Calculated properties

formula	space group	system	functional	remark	smallest-magnitude principal value of the ¹⁰⁵Pd hyperfine tensor [MHz]	intermediate-magnitude principal value of the ¹⁰⁵Pd hyperfine tensor [MHz]	largest-magnitude principal value of the ¹⁰⁵Pd hyperfine tensor [MHz]	core-polarisation contribution to the isotropic ¹⁰⁵Pd hyperfine constant [MHz]
MgO	Fm-3m, cubic	Pd<sub>Mg</sub> defect, charge -1, spin 1/2, about D4h symmetry, nucleus: Pd with 6 O at 2.24 to 2.38 Å, part of the defect and with the most spin	hybrid DFT (HSE06)	transition-metal guests' couplings missed their lab check; the orbital term is left out, and may be large	75.3	75.3	212	27.2